Calculated properties

Crystal; System; Method; Remark; Result
amorphous In-Ga-Zn oxide (In:Ga:Zn = 1:4:1); O atom (bonded to 2 Ga and 1 Zn at 1.83 to 1.99 Å), defect-free, quenched sample 6; r2SCAN; "such values missed their lab check; a learned potential made the glass"; "¹⁷O quadrupolar coupling constant C_Q 5.68 MHz; electric-field-gradient (EFG) asymmetry η 0.66"
amorphous In-Ga mixed oxide with a molar In-to-Ga ratio of 1:1; "O atom (bonded to 3 In and 1 Ga; 3.28 Å from the defect) at an O vacancy (charge +2; the missing O was bonded to 3 In and 1 Ga; nearest metals In at 2.4 Å, In at 2.4 Å, Ga at 2.5 Å, In at 2.6 Å and Ga at 3.1 Å)"; r2SCAN; "such values missed their lab check; a learned potential made the glass; includes a lasting rearrangement of the glass"; "¹⁷O quadrupolar coupling constant C_Q -3.27 MHz; electric-field-gradient (EFG) asymmetry η 0.63"
amorphous Ga-Zn mixed oxide with a molar Ga-to-Zn ratio of 1:5; "O atom (bonded to 4 Zn; 3.55 Å from the defect) at interstitial H (charge +1; as a hydroxyl; nearest metals Zn at 2.5 Å, Ga at 2.5 Å, Zn at 2.5 Å, Zn at 2.6 Å and Zn at 2.7 Å)"; r2SCAN; "such values missed their lab check; a learned potential made the glass"; "¹⁷O quadrupolar coupling constant C_Q -2.03 MHz; electric-field-gradient (EFG) asymmetry η 0.62"
amorphous In-Ga-Zn oxide (In:Ga:Zn = 5:1:6); "O atom (bonded to 2 In, 1 Ga and 1 Zn; 3.08 Å from the defect) at an O vacancy holding one H (charge +1; as H on metal; the missing O was bonded to 2 In and 1 Ga; nearest metals Ga at 1.8 Å, In at 2.5 Å, In at 2.5 Å, Zn at 3.2 Å and In at 3.6 Å)"; HSE06 on r2SCAN geometries; "such values missed their lab check; a learned potential made the glass"; ¹⁷O quadrupolar coupling constant C_Q 3.61 MHz
amorphous In-Ga mixed oxide with a molar In-to-Ga ratio of 2:1; "O atom (bonded to 2 In and 2 Ga; 3.10 Å from the defect) at an O vacancy (charge +2; the missing O was bonded to 2 In and 1 Ga; nearest metals In at 2.2 Å, In at 2.2 Å, Ga at 2.9 Å, In at 3.1 Å and Ga at 3.2 Å)"; LAK on r2SCAN geometries; "such values missed their lab check; a learned potential made the glass"; ¹⁷O quadrupolar coupling constant C_Q 4.32 MHz
In2O3 in the amorphous state; O atom (bonded to 3 In at 2.06 to 2.12 Å) (the higher in coupling of 2 such), defect-free, melt-quenched sample 6; HSE06 on r2SCAN geometries; "such values missed their lab check; a learned potential made the glass"; ¹⁷O quadrupolar coupling constant C_Q 6.15 MHz
amorphous indium gallium zinc oxide with an atomic ratio of In:Ga:Zn = 2:3:1; "O atom (bonded to 1 In and 2 Ga; 3.24 Å from the defect) at an O vacancy (charge 0; the missing O was bonded to 2 Ga and 1 Zn; nearest metals Ga at 1.6 Å, Ga at 1.7 Å, Zn at 2.7 Å, Ga at 3.4 Å and Zn at 3.5 Å)"; r2SCAN; "such values missed their lab check; a learned potential made the glass"; "¹⁷O quadrupolar coupling constant C_Q 4.14 MHz; electric-field-gradient (EFG) asymmetry η 0.62"
Ga2O3 in the amorphous state; "O atom (bonded to 3 Ga; 3.98 Å from the defect) at an O vacancy (charge +2; the missing O was bonded to 3 Ga; nearest metals Ga at 2.3 Å, Ga at 2.3 Å, Ga at 2.5 Å, Ga at 3.1 Å and Ga at 3.1 Å)"; HSE06 on r2SCAN geometries; "such values missed their lab check; a learned potential made the glass"; ¹⁷O quadrupolar coupling constant C_Q 4.41 MHz
amorphous In-Ga mixed oxide with a molar In-to-Ga ratio of 1:2; "O atom (bonded to 1 In and 3 Ga; 3.90 Å from the defect) at an O vacancy (charge 0; the missing O was bonded to 3 In and 1 Ga; nearest metals In at 1.7 Å, Ga at 2.1 Å, In at 2.3 Å, In at 2.4 Å and Ga at 3.0 Å)"; LAK on r2SCAN geometries; "such values missed their lab check; a learned potential made the glass"; ¹⁷O quadrupolar coupling constant C_Q 3.46 MHz
amorphous Ga-Zn oxide (Ga:Zn = 1:2); "O atom (bonded to 1 Ga and 2 Zn; 3.13 Å from the defect) at an O vacancy holding two H (charge 0; as two H on metals; the missing O was bonded to 1 Ga and 3 Zn; nearest metals Ga at 1.7 Å, Zn at 2.2 Å, Zn at 2.4 Å, Zn at 2.5 Å and Zn at 3.3 Å)"; HSE06 on r2SCAN geometries; "such values missed their lab check; a learned potential made the glass; includes a lasting rearrangement of the glass"; ¹⁷O quadrupolar coupling constant C_Q 4.98 MHz
amorphous indium gallium zinc oxide with an atomic ratio of In:Ga:Zn = 10:1:1; "O atom (bonded to 4 In; 3.29 Å from the defect) at an O vacancy with one H 3.6 Å away (charge -1; as H on metal; the missing O was bonded to 3 In and 1 Zn; the metals nearest to the vacant site are In at 1.7 Å, In at 2.0 Å, In at 2.3 Å, In at 3.5 Å and In at 3.9 Å)"; r2SCAN; "such values missed their lab check; a learned potential made the glass; it may ionize in a larger cell; metals trap two of the electrons, and in HSE06 such forms are almost never as stable as charge +1"; "¹⁷O quadrupolar coupling constant C_Q -2.48 MHz; electric-field-gradient (EFG) asymmetry η 0.59"
amorphous indium gallium zinc oxide with an atomic ratio of In:Ga:Zn = 1:2:1; "O atom (bonded to 2 In, 1 Ga and 1 Zn; 2.91 Å from the defect) at an O vacancy holding one H (charge -1; as H on metal; the missing O was bonded to 1 In and 2 Zn; nearest metals Zn at 1.7 Å, Zn at 1.9 Å, In at 2.3 Å, Ga at 3.3 Å and Ga at 3.7 Å)"; LAK on r2SCAN geometries; "such values missed their lab check; a learned potential made the glass; metals trap two of the electrons, and in HSE06 such forms are almost never as stable as charge +1"; ¹⁷O quadrupolar coupling constant C_Q 1.80 MHz